SnSi₅C₆ in P3m1, #156, uniaxial [0001] strain of -3%; GGA-PBEsol; average volume per atom 11.0 A^3/atom
Sc₃AlN₄ in Pm3̄m, #221; SevenNet-0 (machine-learned potential); average volume per atom 10.8 A^3/atom
Ta₃Zr₂NbN₃ in Cm, #8, +1.5% biaxial strain parallel to (001); r²SCAN; average volume per atom 14.4 A^3/atom
B2 AuLi; GGA-PBEsol (remark: doubtful); average volume per atom 14.7 A^3/atom